DFT (PBEsol) gives intermetallic ScAgAl (Amm2, orthorhombic) (remark: doubtful: it relaxed to a cell whose proportions differ from the given one's by over 8%) a D(E) averaged from about 0.4 eV below to about 0.4 eV above E_F of 0.698 states/eV per atom, a polycrystalline shear modulus in the Voigt-Reuss-Hill approximation of 51.68 GPa, a Hill-averaged Young's modulus of 130.7 GPa, a max. Γ phonon freq. (computed cell) of 309.0 cm⁻¹, a Poisson's ratio (Voigt–Reuss–Hill average) of 0.264 and a polycrystalline longitudinal sound velocity of 5.450 km s⁻¹.